- InSm2Ge2 [P4/mbm]: r²SCAN colour CIELAB (L*) 78, colour CIELAB (a*) 3, colour CIELAB (b*) 0.00, colour CIELAB (C*) 3
- AuCuTiHf [P4mm]: r²SCAN colour CIELAB (L*) 81, colour CIELAB (a*) -4, colour CIELAB (b*) 2, colour CIELAB (C*) 4